- adsorbate-free TiN(100) versus a-Si$_3$N$_4$ with coverages of 4.3 NH$_2$ nm⁻² and 4.3 NH nm⁻², initial uptake of tricarbonyl(trimethylenemethane)ruthenium after the inhibitor benzenethiol (100 Pa; a full layer wherever it stays), partial pressure of the precursor: 10 Pa: transition-state theory on r2SCAN+rVV10 (no better than guessing on published processes) (remark: this method missed its lab check on sticking probabilities; first steps on ideal surfaces, not a film's selectivity; one patch of a glass that a learned potential made; the limits are for a further step that takes 1 s or no time; the slab has a lower form; this approach missed its lab check on selectivity; uptake on TiN(100) is rough) lower limit of log10 of the uptake rate on TiN(100) over that on Si$_3$N$_4$ at 150 °C -8.5, lower limit of log10 of the uptake rate on TiN(100) over that on Si$_3$N$_4$ at 250 °C -7.2, lower limit of log10 of the uptake rate on TiN(100) over that on Si$_3$N$_4$ at 350 °C -6.4, log10(r_TiN(100)/r_Si$_3$N$_4$) upper bound (150 °C) -2.0, log10(r_TiN(100)/r_Si$_3$N$_4$) upper bound (250 °C) -0.2, log10(r_TiN(100)/r_Si$_3$N$_4$) upper bound (350 °C) -0.5